At the r2SCAN-D4//ωB97X-D3(BJ) level, the gas-phase dissociative ionization e⁻ + RuBr2 → RuBr⁺ + Br + 2 e⁻ (remark: not checked against measurements) shows an Eth (thermochemical, 0 K) of 11.57 eV.

At the CCSD(T)//ωB97X-D3(BJ) level, the dissociation of an isolated VOF2 molecule into VF2 and O⁻ upon capture of a free electron (remark: not checked against measurements; some of this molecule's thresholds have a large triples correction) shows an Eth (thermochemical, 0 K) of 4.72 eV.

At the PBE0-D3(BJ)//ωB97X-D3(BJ) level, the gas-phase dissociative ionization e⁻ + GeH3(tBu) → GeH3⁺ + tBu + 2 e⁻ (remark: not checked against measurements) shows an Eth (thermochemical, 0 K) of 10.80 eV.

At the B2GP-PLYP-D3(BJ)//ωB97X-D3(BJ) level, the gas-phase dissociative ionization e⁻ + ReO3Me → ReO2Me + O⁺ + 2 e⁻ (remark: not checked against measurements) shows an Eth (thermochemical, 0 K) of 20.40 eV.

At the ωB97M-V//ωB97X-D3(BJ) level, the gas-phase ion-pair formation e⁻ + InH3(SMe2) → InH2(SMe2)⁺ + H⁻ + e⁻ (remark: not checked against measurements) shows an Eth (thermochemical, 0 K) of 7.94 eV.

At the B2GP-PLYP-D3(BJ)//ωB97X-D3(BJ) level, the gas-phase dissociative ionization e⁻ + TeF → Te + F⁺ + 2 e⁻ (remark: not checked against measurements) shows an Eth (thermochemical, 0 K) of 20.80 eV.

According to PBE0-D3(BJ)//ωB97X-D3(BJ), the gas-phase dissociative ionization e⁻ + BMe2(NHMe) → BMe2 + NHMe⁺ (rearranged) + 2 e⁻ (remark: not checked against measurements) has an Eth (thermochemical, 0 K) of 11.50 eV.

According to PBE0-D3(BJ)//ωB97X-D3(BJ), the gas-phase dissociative ionization e⁻ + ZrCl3(Me-amd) → ZrCl2(Me-amd)⁺ + Cl + 2 e⁻ (Me-amd: N,N'-dimethylacetamidinato) (remark: not checked against measurements) has an Eth (thermochemical, 0 K) of 10.52 eV.